Simulation summary

At the r2SCAN+rVV10 level, trimethylgallium adsorbed on an adsorbate-free Ag(111) surface (associative (non-dissociative) adsorption at 0.87 nm⁻²) shows a shortest bond from adsorbate Ga to surface Ag of 2.99 Å and a largest change in Ga-C bond length on adsorption of 0.032 Å.